AlN, C_N defect, charge +1, spin 1, about C1 symmetry, nucleus: N with 4 Al at 1.85 to 1.92 Å, 3.14 Å from the atom with the most spin, mean of 2 alike by r2SCAN on HSE06 geometries -> ¹⁴N NQCC 0.38 MHz, Voronoi spin population of the atom 0.056 electrons
solid Pd(C9H12F6NO2)2 (C9H12F6NO2 has SMILES COCCN=C(C)CC([O-])(C(F)(F)F)C(F)(F)F), molecular crystal, space group P1̄, Z = 1 in the primitive cell by r2SCAN-D4//rev-vdW-DF2 (remark: the same calculation in rev-vdW-DF2 missed its lab check on differences between like compounds; melting and decomposition are ignored; this method overstates metal-organics' vapor pressures, on average over tenfold) -> log10 of the vapor pressure in Pa at 25 °C -6.6, log10 of the vapor pressure in Pa at 175 °C 1.9, log10 of the vapor pressure in Pa at 225 °C 3.6, log10 of the vapor pressure in Pa at 275 °C 5.0, equilibrium sublimation temperature at p = 1 Torr 453 K
(Mg, Si)-codoped w-AlN with Mg on 16.7% and Si on 16.7% of cation sites, (0001) film, -1% biaxial strain, one Al₃₂Mg₈Si₈N₄₈ SQS, single-domain by DFT (LDA) (remark: the same calculation in r2SCAN+rVV10 missed its lab check) -> d33,eff of a clamped film along the film normal 3.83 pm/V
LiNi2P2 (I4/mmm), r2SCAN structure by LAK -> Fermi velocity averaged over the Fermi surface 4.59 ×10⁵ m/s
α-Al₂O₃, Co_Al defect, ground-state configuration in each charge state by DD-r2SCAN (remark: the supercell may bias an open shell's anisotropy; not checked against measurements) -> minimum principal component of the elastic dipole tensor, charge state -1, Fermi level at the valence band maximum (positive for expansion) 3.3 eV, middle eigenvalue of the elastic dipole tensor, charge state -1, E_F at the valence band maximum (positive for lattice expansion) 13.7 eV, largest eigenvalue of the defect force-dipole tensor at charge -1, with the Fermi level at the valence band edge (positive when the defect expands the lattice) 13.7 eV
Ru(0001) with an adlayer of H atoms, A = 1.02 nm² by rev-vdW-DF2 -> work function at an adsorbate density of 15.7 nm⁻² 5.20 eV, Δq_Bader per adsorbate (mean, negative for electron gain) at 15.7 nm⁻² -0.23 e, work function at an adsorbate density of 17.7 nm⁻² 5.10 eV, Δq_Bader per adsorbate (mean, negative for electron gain) at 17.7 nm⁻² -0.19 e, work function at an adsorbate density of 21.6 nm⁻² 4.93 eV, Δq_Bader per adsorbate (mean, negative for electron gain) at 21.6 nm⁻² -0.15 e
TaSi2 (P6222) by DFT (r2SCAN) -> lattice parameter along the a axis 4.782 Å, c-axis length 6.559 Å; vs experimental value: a = 4.773, c = 6.552 Å (CrSi2 type)
gaseous MoO2I2, name: diiododioxomolybdenum by binary-encounter-Bethe (BEB) theory on Hartree-Fock orbitals with an ωB97M-V threshold (remark: not checked against measurements; Hartree-Fock's electronic state may differ from DFT's) -> total electron impact ionisation cross-section at 10 eV 0.00749 Å², total electron impact ionisation cross-section at 12 eV 0.689 Å², total electron impact ionisation cross-section at 15 eV 2.83 Å², total electron impact ionisation cross-section at 20 eV 6.48 Å², total electron impact ionisation cross-section at 30 eV 11.2 Å², total electron impact ionisation cross-section at 50 eV 14.6 Å²